First-principles data

crystal, symmetry, system, method, remark, result
Bi2ScO4F, C2/m, -, PBE0, -, calculated smallest direct gap 4.709 eV
Mg2Cd2HgSe5, Imm2, -, PBEsol, -, electron effective mass 0.10 electron masses
Sb6S3Se2Te4, Cm, at 1.5 GPa, rVV10, -, volume 29.1 Å³ per atom
Ta2PtPd, Cmmm, +0.5% biaxial strain in the (001) plane, optB88-vdW, -, "density of states within about 0.2 eV of the Fermi level 0.681 states/eV per atom; mean Fermi velocity 5.205 10⁵ m/s; energy relative to the unstrained cell 1.000 meV/atom; mean in-plane stress, positive in tension 2.313 GPa"
B4P2AsSb, P-4m2, -, PET-MAD-S 1.6 (machine-learned potential), -, shear modulus (Hill average) 123.5 GPa; Young's modulus (Hill average) 287.0 GPa; elastic constant C11 318.2 GPa; elastic constant C12 32.54 GPa; elastic constant C13 72.77 GPa; elastic constant C33 281.9 GPa
InGaSTe, Pm, -1% biaxial strain in the (001) plane, HSE06, -, calculated band gap 1.24 eV
Li2Ga, Cmcm, -1% uniaxial strain along [010], PET-MAD-S 1.6 (machine-learned potential), without LO-TO splitting, highest zone-center phonon 415 cm⁻¹
Mn2VAl3, P4/mmm, -, r2SCAN, -, elastic constant C13 91.98 GPa; elastic constant C33 180.5 GPa; elastic constant C44 130.3 GPa; largest spin moment on one atom 2.881 μB; Poisson's ratio (Hill average) 0.219; longitudinal speed of sound in a polycrystal 7.217 km/s
CaIn2Zn3, P4/mmm, -, HSE06, -, calculated band gap 0.00 eV
ordered Ga0.5Al0.5N, R-3m, +0.8% uniaxial strain along [11-20], r2SCAN, -, volume 8.9 Å³ per atom
W3Rh2Pt, P4/mmm, -, OFR2, -, volume 14.7 Å³ per atom
Cu3MoN4, Pmn2_1, -, PBEsol, -, formation energy 0.28 eV per atom
Sr4BeCdP2As2, Pm, -, PBEsol, -, hole mass (harmonic mean over directions) 0.162 m_e; shear modulus (Hill average) 17.72 GPa; Young's modulus (Hill average) 45.84 GPa; Poisson's ratio (Hill average) 0.294; longitudinal speed of sound in a polycrystal 3.799 km/s
Ti2Rh2AsP, P-4m2, -, optB88-vdW, -, lowest optical phonon at the zone centre (negative if imaginary) 134.9 cm⁻¹
Si3GeSn2, I-4m2, +2% biaxial strain in the (001) plane, TASK, -, calculated smallest direct gap 0.555 eV
CaRuO4, I4_1/a, +1% biaxial strain in the (001) plane, optB88-vdW, -, largest spin moment on one atom 0.961 μB